hexagonal BaNiO₃ in P6₃mc | HSE12 | theoretical largest E_g near the Fermi energy: 3.690 eV | theoretical energy of the lowest unoccupied state relative to the highest occupied state: 3.690 eV
LuVO₃ perovskite, (001) facet, 5.1 Å thick | HSE06 | ionization potential: 5.07 eV
CaCuO2 in P4/mmm, V substituting for Cu, 1 in 8 | HSE06 | average DOS within approximately ±0.4 eV of the Fermi level: 0.081 states/eV per atom | net spin magnetic moment per cell: 0.004 Bohr magnetons | maximum atom-resolved spin moment: 0.643 Bohr magnetons
W3CoB3 in Cmcm, neutral B interstitial, 42-atom cell, from the pure elements | PBEsol | formation energy E_f: 3.68 eV